Calculated properties

At the HSE level, IrRhZnSi [F-43m] shows a density of states within about 0.2 eV of the Fermi level of 0.290 states/eV per atom and a mean Fermi velocity of 5.299 10⁵ m/s.